- pair of neutral Cd and Bi atoms in vacuum, lowest electronic state found, classical scattering by the repulsive part of the potential, by centre-of-mass energy: scalar-relativistic PBE0 (remark: not checked against measurements) diffusion cross section at 100 eV 5.89 Å², diffusion cross section at 300 eV 3.91 Å², diffusion cross section at 1000 eV 2.26 Å², diffusion cross section at 3000 eV 1.27 Å²
- the reaction Al(CH3)3Cl* + Ti(CH3)Cl2* → Ti(CH3)2Cl2* + Al(CH3)2Cl* on Al-terminated Al3Ti(110): harmonic transition-state theory on rev-vdW-DF2 (remark: this method missed its lab check on barriers; an adsorbate has partly split; the saddle is only one stage's, and another may be higher; DFT didn't follow the whole path) common logarithm of the rate constant of the back reaction in s⁻¹ per site, at 300 °C and unit coverages 6.2
- tetragonal ordered Ge₀.₂₅Si₀.₇₅ [#115], interstitial tungsten atom (Wᵢ), an ordered alloy: DD-RSH-CAM (remark: a lower state may be missing; this method missed its lab check) q_max (stable charge states) 1 e, lowest stable defect charge state 0.00 e
- hydroxylated m-ZrO₂(1̄11), bridging OH coverage 4.5 nm⁻², tricarbonyl(trimethylenemethane)ruthenium adsorbed on a full inhibitor layer of acetylacetone (enol) (bound by Hacac + OH* → C5H7O2* + H2O; 3.0 per nm²), 1.33 nm² cell, gas at 10 Pa: transition-state theory on r²SCAN+rVV10 (remark: not checked against measurements; with estimated vibrations) log10 of the equilibrium site occupancy (fraction of sites) by the intact molecule at 250 °C, neglecting reactions -9.9
- bare W(110), reaction [C5H14NSi]* + HfCl4 → Cl* + [C5H14NSi]HfCl3* at a full inhibitor layer of (dimethylamino)trimethylsilane (bound by SiMe3(NMe2) → SiC5H14N* + ½ H2; 2.0 per nm²), 1.48 nm² cell, gas at 10 Pa: transition-state theory on optB88-vdW//r²SCAN+rVV10 (remark: not checked against measurements; from a constrained structure, not a true saddle; the top may be a constrained point on the way into the layer; with estimated vibrations) log10 of the forward rate constant from the adsorbed state (s⁻¹) at 250 °C 3.4
- the gas-phase reaction SiH3(CH2SiMe3) → SiH2 + SiMe4: ωB97M(2)//PBE0-D3(BJ) (remark: the same calculation in ωB97M-V missed its lab check) enthalpy of activation at 298 K (one step) 295.8 kJ mol⁻¹
- wurtzite AlN with 2.08% Zn on the cation sublattice and 2.08% O on the anion sublattice, stress-free, one quasi-random Al47ZnN47O cell: DFT (LDA) static k value perpendicular to the c-axis at fixed strain 8.10, c-axis static dielectric constant, strain-clamped 9.55
- amorphous HfO2 with 6.7 OH per nm², reaction [C4H9O3P]H* + MoO2Cl2 → [C4H9O3P]MoO2Cl* + HCl at a full inhibitor layer of butylphosphonic acid (bound by BuPO3H2 + OH* → PC4H10O3* + H2O; 3.3 per nm²), 1.19 nm² cell: HSE06-D3(BJ)//r²SCAN+rVV10 (remark: not checked against measurements; one patch of a glass that a learned potential made) ΔE, separated reactants → adsorbed products -0.45 eV
- gaseous PI3, name: phosphorus triiodide: B2GP-PLYP-D3(BJ)//ωB97X-D3(BJ) vertical IE 8.85 eV
- silicon dangling bond with two Si neighbors and one O neighbor, near the interface between Si(001) and Al₂O₃, 0.6 Å into the Si from interface 2, the lower (001) face of Si against Al2O3, total charge +1, reaction: Si-H → bare Si + H in a nearby bond: HSE06 + transition-state theory with a kT/h prefactor (remark: one path at one site in one model; this method missed its lab check) log10 of the backward rate constant in s⁻¹, including ZPE correction, at 125 °C 6.1, log10 of the backward rate constant in s⁻¹, including ZPE correction, at 400 °C 9.1
- W_4 cluster on low-cristobalite SiO₂(101) with 4.9 single silanol groups per square nanometre, lowest heaped or upright form: r²SCAN+rVV10 (remark: may include a change of the surface itself) minimum W–W distance within the cluster 2.33 angstrom, minimum distance to surface O atoms 2.30 angstrom, Bader charge transfer from the cluster to the support (positive when the cluster loses electrons) 0.21 e, cluster net spin magnetic moment from Hirshfeld analysis 0.1 μ_B, E_adh, frozen free-cluster reference (positive = bound) 2.34 eV
- gallium zinc oxide (amorphous, 1 Ga per 5 Zn), O atom (neighbours Ga at 1.85 Å (which has 3 O), Zn at 1.96 Å (4 O), Zn at 2.02 Å (4 O); 2.94 Å from the defect) at an O vacancy (charge +1; the missing O was bonded to 1 Ga and 2 Zn; nearest metals Ga at 1.7 Å, Zn at 1.9 Å, Zn at 2.3 Å, Zn at 3.3 Å and Zn at 3.6 Å): DFT (r2SCAN) (remark: not checked against measurements; a learned potential made the glass; the structure isn't a minimum in HSE06; this form is never the stable one in HSE06) isotropic hyperfine interaction constant of the ¹⁷O nucleus -35.8 MHz, ¹⁷O hyperfine principal value (smallest in magnitude) -25.7 MHz, ¹⁷O hyperfine principal value (intermediate in magnitude) -25.9 MHz, largest-magnitude ¹⁷O A-tensor principal component -55.9 MHz
- the reaction Rh(acac)(cod)* → Rh(cyclo[CH2CH2CHCHCH2CHCHCH])(acac)* + H* on Rh(111) precovered with 3.8 NH per nm², 1.57 nm² cell, acac: acetylacetonate, cod: 1,5-cyclooctadiene: harmonic transition-state theory on r²SCAN+rVV10//rev-vdW-DF2 (remark: the same calculation in rev-vdW-DF2 missed its lab check on clean surfaces' barriers; the slab's lower magnetic state isn't used; may be too fast, as any rise to the separated fragments isn't counted) base-10 logarithm of the forward reaction rate constant in s⁻¹ at 200 °C 5.5, base-10 logarithm of the forward reaction rate constant in s⁻¹ at 300 °C 6.8, base-10 logarithm of the forward reaction rate constant in s⁻¹ at 400 °C 7.7
- HF-adsorbed fluorinated β-Ga₂O₃(010) (2.9 HF nm⁻², rearranged termination with terminal and bridging F), removal of one surface atom as H2O(g), 1.37 nm² cell: HSE06//r²SCAN+rVV10 (remark: not checked against measurements; a rebuilt layer, which a real surface needn't reach; an upper bound) E_removal (easiest site found, any ligands from the surface) 1.34 eV
- low-k organosilicate glass (SiCOH) with a 2:3 CH3:Si ratio (Si₂₇C₁₈O₄₅H₅₄ supercell), reaction Si-O + H2S → Si-SH + H-O of one molecule with one Si-O bond, mean over 3 typical bonds: PBE0-D3(BJ) on r²SCAN+rVV10 geometries (remark: the same calculation in r2SCAN+rVV10 missed its lab check on reaction energies; the glass is a bond-switching model) net reaction energy E_rxn (reference: molecule in vacuum and empty glass matrix, negative values favorable) 0.72 eV
- methylated silica glass (SiCOH) with three Si atoms per methyl group (simulation cell Si₃₀C₁₀O₅₅H₃₀), one HF molecule, at one cell's bottleneck, centred 2.5 Å from the nearest atom of the undisturbed glass, closest contact H to O 2.26 Å, at the transition state: r²SCAN+rVV10 (remark: the glass is a bond-switching model; a lower path may be missing) net Bader charge on the molecule -0.03 e, molecular bond distance d_mol 0.936 angstrom, maximum atomic displacement of the glass 0.15 angstrom, glass deformation energy E_def 0.05 eV
- a-Si₃N₄ with 4.3 NH₂/nm² and 4.3 NH/nm², reaction N-H* + Hf(NMe2)4 → N-Hf(NMe2)3* + HNMe2 (Hf(NMe2)4 = tetrakis(dimethylamido)hafnium), 1.16 nm² cell: rev-vdW-DF2//r²SCAN+rVV10 (remark: r2SCAN+rVV10 missed its lab check on barriers; crowded by its periodic images; its edge-sharing tetrahedra may be unusually reactive; one patch of a glass that a learned potential made; the adsorbed molecule has a nearly broken bond; the slab has a lower form) energy barrier with respect to the adsorbed state 0.35 eV
- indium zinc oxide (amorphous, 1 In per 3 Zn), Zn atom (neighbours O at 1.92, 1.93 and 2.03 Å; H at 1.61 Å; nearest metal Zn at 2.64 Å; 1.61 Å from the defect) at an O vacancy holding two H (charge +1; as two H on metals; the missing O was bonded to 2 In and 2 Zn; nearest metals Zn at 1.8 Å, Zn at 2.4 Å, In at 2.5 Å, In at 2.6 Å and Zn at 2.7 Å): LAK on r²SCAN geometries (remark: a learned potential made the glass; the structure isn't a minimum in HSE06; this form is never the stable one in HSE06) spin-up minus spin-down s-electron count in the atomic PAW sphere 0.006 electrons, p-projected spin density integrated over the atomic PAW sphere 0.012 electrons, local d spin magnetization in the PAW sphere 0.011 electrons
- Hf_Ga with added H near the a-HfO₂/a-InGa₃Zn₂O₈ interface, 2.8 Å into the amorphous InGa3Zn2O8 from interface 1: hybrid DFT (HSE06) (remark: one site in one model; includes a wider rearrangement of the stack; not checked against measurements) H binding energy relative to interstitial H 4.9 Å into a-InGa₃Zn₂O₈, positive if bound, E_F at the VBM of a-InGa₃Zn₂O₈ 0.06 eV, binding energy versus interstitial H 4.9 Å into amorphous InGa₃Zn₂O₈, positive if bound, E_F at the center of the a-InGa₃Zn₂O₈ band gap 0.06 eV, H dissociation energy to interstitial H 4.9 Å into a-InGa₃Zn₂O₈, E_F at the CBM of a-InGa₃Zn₂O₈ 0.06 eV
- amorphous indium gallium zinc oxide with an atomic ratio of In:Ga:Zn = 1:2:1, In atom (with a share of the trapped electrons; neighbours O at 2.14, 2.21, 2.33 and 2.42 Å; nearest metal Zn at 2.57 Å; 2.78 Å from the defect) at interstitial H (charge -1; as a hydroxyl; nearest metals Ga at 2.5 Å, Ga at 2.6 Å, Zn at 2.6 Å, In at 2.8 Å and Ga at 2.8 Å): DFT (r2SCAN) (remark: not checked against measurements; a learned potential made the glass; it may ionize in a larger cell; metals trap two of the electrons, and in HSE06 such forms are almost never as stable as charge +1; without the cell's charged background, about 0.2 eV higher per unit of positive charge; with the core hole its sign may differ) In 1s binding energy shift in the initial-state approximation, relative to the In mean in the pristine film -0.18 eV, initial-state contribution to the In 1s binding energy shift, referenced to the same atom with no defect present -0.18 eV
- *CH₂C(O)O + *O → *CHC(O)O + *OH on Ir(211): harmonic transition-state theory on rev-vdW-DF2 (remark: this method missed its lab check on barriers) common logarithm of the rate constant of the forward reaction in s⁻¹ per site, at 200 °C and unit coverages -4.0, common logarithm of the rate constant of the forward reaction in s⁻¹ per site, at 300 °C and unit coverages -1.0, common logarithm of the rate constant of the forward reaction in s⁻¹ per site, at 400 °C and unit coverages 1.1, common logarithm of the rate constant of the back reaction in s⁻¹ per site, at 300 °C and unit coverages -0.1
- Chevrel-phase LaMo₆S₈: DFT (r2SCAN) hexagonal lattice constant a 9.203 angstrom, c (hexagonal axes) 11.555 angstrom
- interstitial H in a stack of orthorhombic Hf0.5Zr0.5O2 between W(001) electrodes with 6.0 more O per nm², in the electrode's outer plane at interface 1, 7.5×10¹³ per cm²: DFT-PBEsol (remark: one site in one model; not checked against measurements) ΔE_f at the gate-electrode Fermi level, H₂ molecules as reference -0.43 eV
- gallium zinc oxide (amorphous, 5 Ga per 1 Zn), Ga atom (bonded to 4 O; 3.85 Å from the defect) (the lower in coupling of 2 such) at interstitial H (charge +1; as a hydroxyl; nearest metals Ga at 2.5 Å, Ga at 2.5 Å, Zn at 2.6 Å, Zn at 2.9 Å and Ga at 3.1 Å): LAK on r²SCAN geometries (remark: such values missed their lab check; a learned potential made the glass) ⁷¹Ga quadrupole coupling C_Q (eQV_zz/h) -25.4 MHz